Simulation summary

Q: What does r2SCAN give for Pd₄AgHg₃ (Cmmm, #65) (remark: +0.52 eV on another face)?
A: The r²SCAN adsorption energy difference ΔE_H* − ΔE_S* is 0.31 eV.

Task: estimate the r2SCAN result for LaCu₁₁Ga (C2/m, #12) (remark: +1.54 eV on another face).
Answer: r²SCAN adsorption energy difference ΔE_H* − ΔE_S* 1.93 eV